Calculated properties

| Compound | Symmetry | Case | Method | Magnetic moment of Ir (in the lowest state) [μB] | Relaxation volume (in the lowest state) [Å³] | Shortest Ir-N distance (in the lowest state) [Å] |
|---|---|---|---|---|---|---|
| NTi2 | No. 136 | vacancy-assisted Ir migration, occupying the Ti lattice site, associated with a missing Ti atom | r2SCAN | 0 | -4.6 | 2.03 |